Simulation summary

compound & system & functional & remark & Cl-Hf separation at the saddle point (bond formed in the reaction) [Å] & Sn-F separation at the saddle point (bond formed in the reaction) [Å] & Sn-Cl separation at the saddle point (bond broken in the reaction) [Å] & F-Hf separation at the saddle point (bond broken in the reaction) [Å] & lower bound on the imaginary frequency of the transition state [cm-1] \\
\hline
fluorinated monoclinic HfO2(-111), with 18.3 F per nm² & ligand transfer F* + SnCl2 → Cl* + SnFCl, which hands Cl to a top Hf atom (originally bonded to 5 F and 3 O), 1.31 nm² cell & r2SCAN+rVV10 & the saddle covers only part of the step; the starting site has a lower form; the surface is metastable, as it has a lower form & 2.78 & 3.08 & 3.68 & 2.24 & 33 \\